| compound | space group | case | theory | remark | result |
|---|---|---|---|---|---|
| baddeleyite (zirconia) | - | C substitutional on O paired with a Ti substitutional on Zr (CO–TiZr), charge +1, spin 1/2, on the O site with 3 Zr at a mean 2.09 Å, about C1 symmetry, nucleus: Zr with 6 O at 2.04 to 2.28 Å and 1 C at 2.39 Å, 2.39 Å from the atom with the most spin | HSE06 hybrid DFT | not checked against measurements; this charge is never the stable one; the sign means little, as η is near 1 | ⁹¹Zr nuclear quadrupole coupling constant (NQCC) -25.0 MHz; asymmetry parameter η 0.98 |
| ordered Hf0.5Zr0.5O2 | Pc | Sr substitutional on Hf paired with a Ta substitutional on Hf (SrHf–TaHf), polar orthorhombic phase, Hf and Zr in alternate (001) planes, charge 0, spin 1/2, about C1 symmetry, nucleus: Zr with 7 O at 2.03 to 2.29 Å, 4.01 Å from the atom with the most spin | DD-PBE0 on HSE06 geometries | this charge is never the stable one | ⁹¹Zr nuclear quadrupole coupling constant (NQCC) 23.1 MHz; integrated spin magnetization in the atom's Voronoi volume 0.009 electrons |